Calculated properties

## initially bare Si(100), with buckled dimers (p(2×2)), then modified (added HBr: 6.8 per nm²), recoil ejection of Br from the surface, kick along the outward normal to the Br atom, which has 1 Br-Si bond to the surface and is outermost, 1.18 nm² cell at 0 K
r2SCAN molecular dynamics results
remark: not checked against measurements; may be off, as the trajectory didn't conserve energy well
outward E_kin of Br2(SiH) after escape (estimate for 4.076 eV recoil): 0.07 eV